crystal, space group, case, method, remark, result
RuSc2GeSi(010) surface, "C2/m, #12", 4.0 Å thick film, HSE06, -, density of states within about 0.2 eV of the Fermi level 0.517 states/eV per atom
eta-Sn4Au(010) surface, "Ccce, #68", 5.9 Å thick film, PBEsol, doubtful, density of states within about 0.2 eV of the Fermi level 0.510 states/eV per atom
LaCaSi2(001) surface, "Cmcm, #63", 6.6 Å thick film, PBEsol, -, density of states within about 0.2 eV of the Fermi level 0.409 states/eV per atom
Y6CSe3S2, C2/m, "(010) surface, 17.4 Å film", LDA, -, density of states within about 0.2 eV of the Fermi level 0.514 states/eV per atom
Ta5Fe, P4/mmm, "(101) surface, 12.1 Å film", MS-B86bl, -, density of states within about 0.2 eV of the Fermi level 0.927 states/eV per atom; spin polarisation near the Fermi level -0.67 %; largest spin moment on one atom 1.313 μB
ZnAuMgBa(11-20) surface, "R3m, #160", 4.7 Å thick film, rev-vdW-DF2, -, density of states within about 0.2 eV of the Fermi level 0.631 states/eV per atom
Au3Ba4, -, "(10-11) thin film, ca. 9 Å thick", PBEsol, -, density of states within about 0.2 eV of the Fermi level 0.975 states/eV per atom
ZnNiHf2N, "P4/nmm, #129", -, HSE12, -, density of states within about 0.2 eV of the Fermi level 0.304 states/eV per atom